Simulation summary

formula; space group; system; functional; result
Mg3Ga; I4/mmm; -; LAK; calculated band gap 0.00 eV
Ag3Cu; I4/mmm, tetragonal; -; HSE06; lowest ω_opt(Γ) (< 0 if imaginary) 97.61 cm^-1
BaCaMg; I4mm, tetragonal; -; PBEsol; "orientation-averaged ρλ product 20.49 10⁻¹⁶ Ω m²; basal-plane ρλ 19.61 10⁻¹⁶ Ω m²; ρ0 × λ (∥ c) 22.51 10⁻¹⁶ Ω m²; Poisson's ratio (Voigt–Reuss–Hill average) 0.250; longitudinal acoustic velocity (polycrystalline average) 3.312 km s⁻¹; transverse elastic wave velocity in the polycrystal 1.912 km s⁻¹"
Nb5W3; P4/mmm, tetragonal; -; HSE12; calculated band gap 0.00 eV
Sn2Ge3Si3; Amm2, orthorhombic; -; HSE06; formation energy 0.11 eV atom⁻¹
CuAlSe2; R3m, rhombohedral; -; r2SCAN+D3(BJ); "lowest ω_opt(Γ) (< 0 if imaginary) 50.16 cm^-1; mean phonon thermal conductivity κph at a temperature of 300 K 4.168 W/(m K); directionally averaged lattice thermal conductivity at 300 K without isotope scattering 4.209 W/(m K)"
MnAu2; I4/mmm, tetragonal; -; vdW-DF-cx; formation energy -0.05 eV atom⁻¹
Cs2KMoBrF5; I4mm, tetragonal; +1.5% isotropic strain within the (001) plane; HSE06; "a 6.805 Å; lattice parameter c 10.70 Å; density ρ 3.860 g/cm3; mean nearest-neighbour (NN) spacing 2.373 Å; shortest Cs–neighbor distance in the first coordination shell 3.038 Å; maximum first-shell bond length around cesium 3.038 Å"